DFT results

an O vacancy with 2 La in place of 2 Hf beside it near the interface of amorphous HfO2 on amorphous InGa3Zn2O8, 0.2 Å into the amorphous HfO2 from interface 1
functional: r2SCAN
remark: one site in one model; includes a wider rearrangement of the stack; a lower structure may be missing; not checked against measurements
passivation reaction energy (negative if exothermic) exchanging atoms with double hcp La and hcp Hf (Fermi level at mid-gap of amorphous InGa3Zn2O8): 3.18 eV

O vacancy with 2 La substituting for 2 neighboring Hf near the a-HfO2/a-InGaZnO4 interface, distance from interface 1 into the amorphous HfO2: 0.0 Å
functional: r2SCAN
remark: one site in one model; includes a wider rearrangement of the stack; a lower structure may be missing; not checked against measurements
passivation reaction energy (negative if exothermic) exchanging atoms with double hcp La and hcp Hf (Fermi level at mid-gap of amorphous InGaZnO4): 3.14 eV